First-principles data

- S adsorbed on clean Ni(111), coverage 14.4 nm⁻², 0.62 nm^2 surface supercell: r2SCAN+rVV10 (remark: a rebuilt layer, which a real surface needn't reach) initial mean Bader charge of surface Ni later bonded to 1 added S 0.05 e, mean net atomic charge (Bader) after modification, surface Ni with 1 added S neighbors 0.06 e, initial mean bond distance to back-bonded Ni neighbours, intact bonds, for surface Ni that takes up 1 added S 2.450 angstrom, final mean length of surviving Ni–Ni back bonds at surface Ni coordinated by 1 added S 2.469 angstrom
- initially clean rutile TiO2(110) with 7.8 adsorbed HBr molecules per nm², 1.15 nm^2 surface supercell: r2SCAN+rVV10 (remark: sensitive to the slab's thickness) initial mean Bader charge of surface Ti later bonded to 1 added Br 2.33 e, mean net atomic charge (Bader) after modification, surface Ti with 1 added Br neighbors 2.28 e, ⟨d(Ti–O)⟩ of the intact back bonds before modification for surface Ti bonded to 1 of the added Br atoms 1.911 angstrom, average length of the unbroken Ti–O back bonds after surface modification, for surface Ti atoms with 1 added Br attached 1.996 angstrom
- initially bare amorphous InGaZnO4, after replacing 3.4 O per nm² by 2 Br each, 1.16 nm² cell: r2SCAN+rVV10 (remark: a rebuilt layer, which a real surface needn't reach; one patch of a glass that a learned potential made) initial mean Bader charge of surface In later bonded to 3 added Br 1.84 e, mean net atomic charge (Bader) after modification, surface In with 3 added Br neighbors 1.73 e, ⟨d(In–O)⟩ of the intact back bonds before modification for surface In bonded to 3 of the added Br atoms 2.184 angstrom, average length of the unbroken In–O back bonds after surface modification, for surface In atoms with 3 added Br attached 2.170 angstrom
- initially bare Si0.5Ge0.5(100), with buckled dimers (p(2×2)), after adsorbing 3.3 HCl per nm², 1.23 nm^2 surface supercell: r2SCAN+rVV10 (remark: one random arrangement of the alloy) initial mean Bader charge of surface Si later bonded to 1 added Cl 0.03 e, mean net atomic charge (Bader) after modification, surface Si with 1 added Cl neighbors 0.85 e, pre-modification mean length of intact back-bonds to Ge and Si at surface Si sites that receive 1 added Cl 2.382 angstrom, average length of intact back bonds to Ge and Si after modification, for surface Si bonded to 1 added Cl 2.400 angstrom
- HF-dosed m-HfO2(-111), initially clean, at an uptake of 10.7 HF nm⁻², 1.31 nm^2 surface supercell: r2SCAN+rVV10 (remark: a rebuilt layer, which a real surface needn't reach) initial mean Bader charge of surface O later bonded to 1 added H -1.32 e, mean net atomic charge (Bader) after modification, surface O with 1 added H neighbors -1.31 e, ⟨d(O–Hf)⟩ of the intact back bonds before modification for surface O bonded to 1 of the added H atoms 2.095 angstrom, average length of the unbroken O–Hf back bonds after surface modification, for surface O atoms with 1 added H attached 2.175 angstrom
- AlN(10-10), with one NH2 on each top Al and one H on each top N, after adsorbing 6.5 HCl per nm², 0.93 nm² cell: r2SCAN+rVV10 initial mean Bader charge of surface N later bonded to 1 added H -1.55 e, mean net atomic charge (Bader) after modification, surface N with 1 added H neighbors -1.47 e
- I/NiAl(110) with 1.1 I atoms nm⁻² adsorbed on the originally clean surface, 0.92 nm^2 surface supercell: r2SCAN+rVV10 initial mean Bader charge of surface Ni later bonded to 1 added I -1.81 e, mean net atomic charge (Bader) after modification, surface Ni with 1 added I neighbors -1.52 e, ⟨d(Ni–Al)⟩ of the intact back bonds before modification for surface Ni bonded to 1 of the added I atoms 2.448 angstrom, average length of the unbroken Ni–Al back bonds after surface modification, for surface Ni atoms with 1 added I attached 2.484 angstrom
- F adsorbed on clean Al(100), coverage 12.6 nm⁻², 1.27 nm^2 surface supercell: r2SCAN+rVV10 (remark: a rebuilt layer, which a real surface needn't reach) mean Bader charge before the modification, lifted surface Al bonded to 6 F of the added atoms 0.00 e, average Bader charge after modification on lifted surface Al bonded to 6 added F 2.65 e, avg. d(Al–Al) of intact backbonds before modification (lifted surface Al bound to 6 added F) 2.820 angstrom, post-modification mean bond distance of intact back bonds to Al for lifted surface Al coordinated by 6 added F 2.820 angstrom
- H-terminated Si(111) (one H per top Si atom) with 5.2 HF per nm² adsorbed, 1.15 nm^2 surface supercell: r2SCAN+rVV10 (remark: a rebuilt layer, which a real surface needn't reach) mean Bader charge before the modification, lifted surface Si bonded to 2 F of the added atoms -0.01 e, average Bader charge after modification on lifted surface Si bonded to 2 added F 2.33 e, avg. d(Si–Si) of intact backbonds before modification (lifted surface Si bound to 2 added F) 2.346 angstrom, post-modification mean bond distance of intact back bonds to Si for lifted surface Si coordinated by 2 added F 2.341 angstrom
- a rearranged form of amorphous Al2O3 with OH, after adsorbing 0.9 HCl per nm², 1.11 nm² cell: r2SCAN+rVV10 (remark: a rebuilt layer, which a real surface needn't reach; one patch of a glass that a learned potential made) initial mean Bader charge of surface O later bonded to 1 added H -1.71 e, mean net atomic charge (Bader) after modification, surface O with 1 added H neighbors -1.49 e, ⟨d(O–Al)⟩ of the intact back bonds before modification for surface O bonded to 1 of the added H atoms 1.877 angstrom, average length of the unbroken O–Al back bonds after surface modification, for surface O atoms with 1 added H attached 1.868 angstrom
- H adsorbed on clean Ir(111), coverage 23.6 nm⁻², 0.76 nm^2 surface supercell: r2SCAN+rVV10 initial mean Bader charge of surface Ir later bonded to 2 added H -0.07 e, mean net atomic charge (Bader) after modification, surface Ir with 2 added H neighbors 0.09 e, initial mean bond distance to back-bonded Ir neighbours, intact bonds, for surface Ir that takes up 2 added H 2.699 angstrom, final mean length of surviving Ir–Ir back bonds at surface Ir coordinated by 2 added H 2.704 angstrom
- rearranged configuration of a-Si3N4 with surface NH2 and NH after HCl adsorption at 5.2 molecules/nm², 1.16 nm^2 surface supercell: r2SCAN+rVV10 (remark: a rebuilt layer, which a real surface needn't reach; one patch of a glass that a learned potential made) initial mean Bader charge of surface N later bonded to 1 added H -2.44 e, mean net atomic charge (Bader) after modification, surface N with 1 added H neighbors -2.07 e, ⟨d(N–Si)⟩ of the intact back bonds before modification for surface N bonded to 1 of the added H atoms 1.667 angstrom, average length of the unbroken N–Si back bonds after surface modification, for surface N atoms with 1 added H attached 1.705 angstrom
- hydroxylated (0001) surface of α-quartz SiO2, initially with 9.7 geminal silanol groups nm⁻², after adsorbing 5.6 HCl nm⁻², 1.44 nm^2 surface supercell: r2SCAN+rVV10 mean Bader charge before the modification, lifted surface O bonded to 2 H of the added atoms -1.47 e, average Bader charge after modification on lifted surface O bonded to 2 added H -1.20 e
- F/RuAl(110) with 8.0 F atoms nm⁻² adsorbed on the originally clean surface, 1.00 nm^2 surface supercell: r2SCAN+rVV10 (remark: a rebuilt layer, which a real surface needn't reach; r2SCAN+rVV10's magnetism here may be an artefact) initial mean Bader charge of surface Al later bonded to 1 added F 1.72 e, mean net atomic charge (Bader) after modification, surface Al with 1 added F neighbors 1.92 e, ⟨d(Al–Ru)⟩ of the intact back bonds before modification for surface Al bonded to 1 of the added F atoms 2.571 angstrom, average length of the unbroken Al–Ru back bonds after surface modification, for surface Al atoms with 1 added F attached 2.551 angstrom
- F/GaN(10-10) with 12.2 F atoms nm⁻² adsorbed on the originally clean surface, 0.99 nm^2 surface supercell: r2SCAN+rVV10 (remark: a rebuilt layer, which a real surface needn't reach) mean Bader charge before the modification, lifted surface Ga bonded to 1 F of the added atoms 1.55 e, average Bader charge after modification on lifted surface Ga bonded to 1 added F 0.79 e
- Br adsorbed on clean Au(100), coverage 8.9 nm⁻², 1.34 nm^2 surface supercell: r2SCAN+rVV10 (remark: a rebuilt layer, which a real surface needn't reach) initial mean Bader charge of surface Au later bonded to 1 added Br -0.03 e, mean net atomic charge (Bader) after modification, surface Au with 1 added Br neighbors 0.10 e, initial mean bond distance to back-bonded Au neighbours, intact bonds, for surface Au that takes up 1 added Br 2.892 angstrom, final mean length of surviving Au–Au back bonds at surface Au coordinated by 1 added Br 2.890 angstrom
- HF-dosed m-ZrO2(-111), initially clean, at an uptake of 5.3 HF nm⁻², 1.33 nm^2 surface supercell: r2SCAN+rVV10 (remark: a rebuilt layer, which a real surface needn't reach) initial mean Bader charge of surface Zr later bonded to 1 added F 2.65 e, mean net atomic charge (Bader) after modification, surface Zr with 1 added F neighbors 2.70 e, ⟨d(Zr–O)⟩ of the intact back bonds before modification for surface Zr bonded to 1 of the added F atoms 2.165 angstrom, average length of the unbroken Zr–O back bonds after surface modification, for surface Zr atoms with 1 added F attached 2.150 angstrom
- β-Ga2O3(010) prehydroxylated to 5.8 terminal and 5.8 bridging OH per nm² and then covered with 4.4 adsorbed HCl per nm², 1.37 nm^2 surface supercell: r2SCAN+rVV10 initial mean Bader charge of surface Ga later bonded to 1 added Cl 2.00 e, mean net atomic charge (Bader) after modification, surface Ga with 1 added Cl neighbors 2.01 e, ⟨d(Ga–O)⟩ of the intact back bonds before modification for surface Ga bonded to 1 of the added Cl atoms 1.939 angstrom, average length of the unbroken Ga–O back bonds after surface modification, for surface Ga atoms with 1 added Cl attached 1.953 angstrom
- (111)-oriented bixbyite-phase In2O3 with HF adsorbed on its previously bare surface at an areal density of 10.1 nm⁻², 1.78 nm^2 surface supercell: r2SCAN+rVV10 (remark: a rebuilt layer, which a real surface needn't reach) initial mean Bader charge of surface O later bonded to 1 added H -1.24 e, mean net atomic charge (Bader) after modification, surface O with 1 added H neighbors -1.26 e, ⟨d(O–In)⟩ of the intact back bonds before modification for surface O bonded to 1 of the added H atoms 2.133 angstrom, average length of the unbroken O–In back bonds after surface modification, for surface O atoms with 1 added H attached 2.234 angstrom
- S adsorbed on clean Cu(110), coverage 2.8 nm⁻², 0.72 nm^2 surface supercell: r2SCAN+rVV10 initial mean Bader charge of surface Cu later bonded to 1 added S -0.01 e, mean net atomic charge (Bader) after modification, surface Cu with 1 added S neighbors 0.15 e, initial mean bond distance to back-bonded Cu neighbours, intact bonds, for surface Cu that takes up 1 added S 2.484 angstrom, final mean length of surviving Cu–Cu back bonds at surface Cu coordinated by 1 added S 2.508 angstrom
- initially clean Ge(100)-p(2×2) with buckled dimers after adsorption of 12.5 F atoms per nm², 1.28 nm^2 surface supercell: r2SCAN+rVV10 (remark: a rebuilt layer, which a real surface needn't reach) initial mean Bader charge of surface Ge later bonded to 3 added F 0.07 e, mean net atomic charge (Bader) after modification, surface Ge with 3 added F neighbors 1.40 e, initial mean bond distance to back-bonded Ge neighbours, intact bonds, for surface Ge that takes up 3 added F 2.484 angstrom, final mean length of surviving Ge–Ge back bonds at surface Ge coordinated by 3 added F 2.406 angstrom
- F/TiN(100) with 5.6 F atoms nm⁻² adsorbed on the originally clean surface, 0.71 nm^2 surface supercell: r2SCAN+rVV10 initial mean Bader charge of surface Ti later bonded to 1 added F 1.84 e, mean net atomic charge (Bader) after modification, surface Ti with 1 added F neighbors 2.10 e, ⟨d(Ti–N)⟩ of the intact back bonds before modification for surface Ti bonded to 1 of the added F atoms 2.092 angstrom, average length of the unbroken Ti–N back bonds after surface modification, for surface Ti atoms with 1 added F attached 2.165 angstrom
- Br adsorbed on clean Ag(100), coverage 9.0 nm⁻², 1.33 nm^2 surface supercell: r2SCAN+rVV10 (remark: a rebuilt layer, which a real surface needn't reach) mean Bader charge before the modification, lifted surface Ag bonded to 4 Br of the added atoms -0.02 e, average Bader charge after modification on lifted surface Ag bonded to 4 added Br 0.47 e, avg. d(Ag–Ag) of intact backbonds before modification (lifted surface Ag bound to 4 added Br) 2.883 angstrom, post-modification mean bond distance of intact back bonds to Ag for lifted surface Ag coordinated by 4 added Br 2.916 angstrom
- initially bare MgO(100) with 2.8 O per nm² removed and 2 Br put in place of each, 1.41 nm^2 surface supercell: r2SCAN+rVV10 (remark: a rebuilt layer, which a real surface needn't reach) initial mean Bader charge of surface Mg later bonded to 1 added Br 1.74 e, mean net atomic charge (Bader) after modification, surface Mg with 1 added Br neighbors 1.73 e, ⟨d(Mg–O)⟩ of the intact back bonds before modification for surface Mg bonded to 1 of the added Br atoms 2.095 angstrom, average length of the unbroken Mg–O back bonds after surface modification, for surface Mg atoms with 1 added Br attached 2.083 angstrom
- HF-exposed hydroxylated wurtzite ZnO(0001) surface (initially 5.6 bridging OH per nm², 7.4 HF per nm² adsorbed), 1.08 nm^2 surface supercell: r2SCAN+rVV10 (remark: a rebuilt layer, which a real surface needn't reach; the polar slab has an unscreened field) mean Bader charge before the modification, lifted surface O bonded to 2 H of the added atoms -1.27 e, average Bader charge after modification on lifted surface O bonded to 2 added H -1.26 e, average length on the unmodified surface of the back bonds to Zn that stay intact, for surface O later lifted and bonded to 2 added H 2.057 angstrom, mean intact O–Zn back-bond length after modification for a raised surface O atom bound to 2 added H 2.141 angstrom
- Cl-covered cubic TaN(100) at a coverage of 2.6 Cl atoms/nm², starting from the clean surface, 0.77 nm^2 surface supercell: r2SCAN+rVV10 (remark: the starting surface has a lower form) initial mean Bader charge of surface Ta later bonded to 1 added Cl 1.90 e, mean net atomic charge (Bader) after modification, surface Ta with 1 added Cl neighbors 2.14 e, ⟨d(Ta–N)⟩ of the intact back bonds before modification for surface Ta bonded to 1 of the added Cl atoms 2.189 angstrom, average length of the unbroken Ta–N back bonds after surface modification, for surface Ta atoms with 1 added Cl attached 2.225 angstrom
- Cl-doped monolayer MoS2, Cl substituting for S at 5.7 nm⁻², 1.40 nm^2 surface supercell: r2SCAN+rVV10 (remark: a rebuilt layer, which a real surface needn't reach) initial mean Bader charge of surface Mo later bonded to 1 added Cl 1.33 e, mean net atomic charge (Bader) after modification, surface Mo with 1 added Cl neighbors 1.33 e, ⟨d(Mo–S)⟩ of the intact back bonds before modification for surface Mo bonded to 1 of the added Cl atoms 2.403 angstrom, average length of the unbroken Mo–S back bonds after surface modification, for surface Mo atoms with 1 added Cl attached 2.413 angstrom
- S adsorbed on clean Ru(0001), coverage 15.9 nm⁻², 0.76 nm^2 surface supercell: r2SCAN+rVV10 (remark: a rebuilt layer, which a real surface needn't reach) mean Bader charge before the modification, lifted surface Ru bonded to 4 S of the added atoms -0.06 e, average Bader charge after modification on lifted surface Ru bonded to 4 added S 0.49 e, avg. d(Ru–Ru) of intact backbonds before modification (lifted surface Ru bound to 4 added S) 2.697 angstrom, post-modification mean bond distance of intact back bonds to Ru for lifted surface Ru coordinated by 4 added S 2.962 angstrom
- hydroxylated bixbyite Y2O3(111), with 3.1 bridging OH per nm², after adsorbing 4.1 HF per nm², 1.94 nm² cell: r2SCAN+rVV10 initial mean Bader charge of surface O later bonded to 1 added H -1.47 e, mean net atomic charge (Bader) after modification, surface O with 1 added H neighbors -1.36 e, ⟨d(O–Y)⟩ of the intact back bonds before modification for surface O bonded to 1 of the added H atoms 2.225 angstrom, average length of the unbroken O–Y back bonds after surface modification, for surface O atoms with 1 added H attached 2.470 angstrom